DFT results

At the DFT (r2SCAN) level, Al2O3 (R-3c) (corundum-type structure, in uniaxial strain normal to (10-10), lateral lattice held) shows a strain energy (at 15% tensile strain) of 206.2 meV/atom and a strain energy (at 18% tensile strain) of 262.8 meV/atom. According to optB88-vdW//rev-vdW-DF2, BBB on Si-terminated tetragonal WSi<sub>2</sub>(112) (remark: the same calculation in rev-vdW-DF2 missed its lab check) has a formation energy (against BH3(g) and H2(g)) of -1.58 eV. At the ωB97M-V/SMD//B3LYP-D4 level, the aqueous cleavage of the Si-C bond of Si(OH)2F-CH2SiH3 (a cluster model of SiC or SiCO) by HF2⁻ (3 further explicit waters, etchant at 1 mol/L, associative path) (remark: this method missed its lab check) shows a gas-phase electronic part of the Gibbs energy barrier at 25 °C of 56.4 kJ/mol, a continuum solvation part of the Gibbs energy barrier at 25 °C of 22.4 kJ/mol, a zero-point part of the Gibbs energy barrier at 25 °C of 3.5 kJ/mol, a thermal enthalpy part of the Gibbs energy barrier at 25 °C of 1.1 kJ/mol and an entropic (-TΔS) part of the Gibbs energy barrier at 25 °C of 51.6 kJ/mol. At the DFT (r2SCAN) level, a freestanding nanowire (growth direction [001], diameter 1.02 nm) of molybdenum disilicide (I4/mmm) (48 atoms per unit cell, composition Mo<sub>16</sub>Si<sub>32</sub>) shows a share of the bulk's bonds lost in the ideal cut (bonds of up to 3.13 Å) of 20 % and a share of undercoordinated atoms in the ideal cut of 75 %. At the r2SCAN+rVV10 on rev-vdW-DF2 geometries level, an ordered monolayer of the alkyne C20H38 (Si-H* + R-C≡CH → Si-CH=CHR*, R = octadecyl) on Si(100)-(2×1), with one H on each dimer atom (3.38 molecules per nm², 2 per cell) (remark: not checked against measurements) shows a reaction energy per molecule (from the uncoated surface and the gas, negative if favourable) of -3.59 eV. At the DFT (LDA) level, Ca-Ti co-doped wurtzite GaN with 8.33% Ca and 8.33% Ti on the cation sites (film orientation (0001), +2% biaxial strain, Ga<sub>40</sub>Ca<sub>4</sub>Ti<sub>4</sub>N<sub>48</sub> simulation cell, one quasi-random structure) (remark: not checked against measurements) shows a longitudinal sound speed along c at open circuit of 7.25 km/s. At the harmonic transition-state theory on RPBE//rev-vdW-DF2 level, the reaction CNC(CH3)NCHO* → CNC(CH3)NCO* + H* on Ir(111) shows a log10 of the forward rate constant in s⁻¹ (200 °C) of 7.1, a log10 of the forward rate constant in s⁻¹ (300 °C) of 8.2, a log10 of the forward rate constant in s⁻¹ (400 °C) of 8.9 and a log10 of the backward rate constant in s⁻¹ (300 °C, per site at unit coverages) of 3.9. According to binary-encounter-Bethe (BEB) theory on Hartree-Fock orbitals with an ωB97M-V threshold, gaseous Se(SiMe3)2 (name: bis(trimethylsilyl)selenium) (remark: not checked against measurements) has an electron-impact ionization rate coefficient (Maxwellian electrons, kT = 2 eV) of 9.3e-16 m³/s, an electron-impact ionization rate coefficient (Maxwellian electrons, kT = 3 eV) of 6.6e-15 m³/s, an electron-impact ionization rate coefficient (Maxwellian electrons, kT = 5 eV) of 4e-14 m³/s and an electron-impact ionization rate coefficient (Maxwellian electrons, kT = 10 eV) of 2e-13 m³/s. At the ωB97M-V//ωB97X-D3(BJ) level, the gas-phase dissociative ionization e⁻ + MoCl5(OMe2) → MoCl5 + Me2O⁺ + 2 e⁻ (remark: not checked against measurements) shows a thermochemical threshold energy at 0 K of 10.40 eV. According to DFT (r2SCAN), silicon carbide (P6<sub>3</sub>mc) (4H polytype, uniaxial strain perpendicular to (11-20), fixed lateral lattice parameters) has a stiffness of the softest long-wavelength acoustic wave (at 21% tensile strain) of 60.0 GPa. At the rev-vdW-DF2 level, the band of the bend of OH bonded to two Hf (mixed with the bend of OH bonded to three Hf; the 4th highest in wavenumber of 5 such; one mode per cell) at the reacting site after the step O-H* + HfCl4 → O-HfCl3* + HCl on hydroxylated monoclinic HfO2(001), with 7.6 bridging OH per nm² (1.1 nm² cell) (remark: such values missed their lab check in r2SCAN+rVV10; the product may have lower forms; less sure, as it couples to atoms that were held) shows a harmonic wavenumber of 607 cm-1. According to scalar-relativistic r2SCAN, a pair of neutral Nb and Ta atoms in vacuum (different orbitals for different spins, lowest state found) has a net number of unpaired spins (0.35 Å apart) of 2, a net number of unpaired spins (0.4 Å apart) of 2, a net number of unpaired spins (0.45 Å apart) of 0.00, a net number of unpaired spins (0.5 Å apart) of 0.00, a net number of unpaired spins (0.6 Å apart) of 0.00 and a net number of unpaired spins (0.7 Å apart) of 0.00.